Calculated properties

Within LDA, LiMgAs (space group P4/nmm) (remark: doubtful: it includes the strain energy of another functional's geometry) is found to have a formation energy of -0.7 eV/atom. Zr<sub>2</sub>CN (space group P4/nmm, tetragonal) was studied in MACE-MPA-0 (machine-learned potential), where its formation energy equals -1.3 eV/atom. Mg2SeSO2 (space group R3m) (2 + 2 superlattice) was studied in PBEsol, where its formation energy equals -1.3 eV/atom. WGeSi (space group Cmcm, orthorhombic) was studied in PBE (remark: doubtful: it includes the strain energy of another functional's geometry), where its formation energy equals -0.1 eV/atom. Zr2TaTiSi4 (space group Pm) (2 + 2 superlattice) was studied in AM05 (remark: doubtful: it includes the strain energy of another functional's geometry), where its formation energy equals -0.9 eV/atom. Al3P2As (space group Cm) was studied in PBEsol, where its formation energy equals -0.5 eV/atom. Within r2SCAN, NiPtAg<sub>2</sub>Cu<sub>4</sub> (space group P4/mmm, tetragonal) (2/2 SL) (remark: doubtful: it includes the strain energy of another functional's geometry) is found to have a formation energy of 0.1 eV/atom. Within PBE, Fe2Pt3PdNi2 (space group Pmm2) is found to have a formation energy of -0.2 eV/atom. Within PBEsol+D3(BJ), cubic caesium lead bromide (space group Pm-3m, cubic) (remark: doubtful: it includes the strain energy of another functional's geometry) is found to have a formation energy of -1.5 eV/atom. YbTlSSe (space group R3m, rhombohedral) was studied in MACE-MPA-0 (machine-learned potential) (remark: doubtful: it relaxed to a cell whose proportions differ from the given one's by over 8%), where its formation energy equals -1.1 eV/atom. Within PBEsol+D3(BJ), ordered Ga<sub>0.5</sub>Al<sub>0.5</sub>As<sub>0.75</sub>Sb<sub>0.25</sub> (space group C2, monoclinic) (remark: doubtful: it includes the strain energy of another functional's geometry) is found to have a formation energy of -0.2 eV/atom. half-Heusler MgCuSb was studied in PET-OMat-S (machine-learned potential), where its formation energy equals -0.3 eV/atom. Within PET-OMat-S+D3(BJ) (machine-learned potential), In3GaTeSeS2 (space group P3m1) (3 + 3 superlattice) is found to have a formation energy of -0.5 eV/atom. YAgSn (space group P6<sub>3</sub>mc, hexagonal) was studied in r2SCAN, where its formation energy equals -0.7 eV/atom. ordered NbMo<sub>1.5</sub>W<sub>1.5</sub> (space group R-3m, rhombohedral) (1/1 SL) was studied in r2SCAN, where its formation energy equals -0.1 eV/atom. Within LDA, AgYF<sub>4</sub> (space group R-3m, rhombohedral) is found to have a formation energy of -3.3 eV/atom. Within PBE+D3(BJ), a two-dimensional crystal of SiSSe is found to have a formation energy of -0.4 eV/atom. Within PBEsol, GaNiZn2Sb2 (space group P-4m2) (2 + 2 superlattice) is found to have a formation energy of 0.0 eV/atom. ordered Ta<sub>0.5</sub>Nb<sub>0.5</sub>C (space group P321, trigonal) was studied in PBEsol, where its formation energy equals -0.1 eV/atom. Within PBEsol, MoNiCuIr (space group Pmmm, orthorhombic) is found to have a formation energy of 0.1 eV/atom. PtRuNi<sub>2</sub>Si<sub>4</sub> (space group Pm, monoclinic) was studied in r2SCAN (remark: doubtful: it includes the strain energy of another functional's geometry), where its formation energy equals -0.6 eV/atom. ordered MnCoSb<sub>0.5</sub>As<sub>0.5</sub> (space group P-4m2, tetragonal) (1/1 SL) was studied in PET-OMat-S (machine-learned potential), where its formation energy equals -0.2 eV/atom. Within LDA, a two-dimensional crystal of niobium(IV) selenide is found to have a formation energy of -0.8 eV/atom. Within optB88-vdW, ordered Ru<sub>2</sub>ZnSn<sub>0.5</sub>Ge<sub>0.5</sub> (space group P4/mmm, tetragonal) (1/1 SL) is found to have a formation energy of 0.1 eV/atom. MnFeCo2Pt2Ni2 (space group Pmmm) (1 + 1 superlattice) was studied in LDA (remark: doubtful: it includes the strain energy of another functional's geometry), where its formation energy equals 0.0 eV/atom. Within r2SCAN, a two-dimensional crystal of NbSSe (remark: doubtful: it includes the strain energy of another functional's geometry) is found to have a formation energy of -1.1 eV/atom. Within r2SCAN, NbWMo6 (space group Pmmm) (1 + 1 superlattice) is found to have a formation energy of 0.0 eV/atom. CoNiSi<sub>2</sub>Ge<sub>2</sub> (space group R-3m, rhombohedral) (2/2 SL) was studied in MS2 (remark: doubtful: it includes the strain energy of another functional's geometry), where its formation energy equals -0.2 eV/atom. AgLi<sub>2</sub>Sb (space group Fm-3m, cubic) was studied in PET-MAD-S 1.6 (machine-learned potential) (remark: doubtful: the cell's symmetry or starting geometry may have kept it from a lower structure), where its formation energy equals -0.4 eV/atom. NaAgIn<sub>2</sub>Se<sub>4</sub> (space group Pc, monoclinic) (2/2 SL) was studied in PET-OMat-S+D3(BJ) (machine-learned potential), where its formation energy equals -0.6 eV/atom. calcium dihydride (space group Fm-3m, cubic) was studied in r2SCAN+D3(BJ), where its formation energy equals -0.7 eV/atom. Experimentally, CaH2 (Pnma) has a formation enthalpy of -189 kJ/mol (298.15 K). Within SevenNet-0 (machine-learned potential), Y<sub>2</sub>In (space group P6<sub>3</sub>/mmc, hexagonal) is found to have a formation energy of -0.4 eV/atom.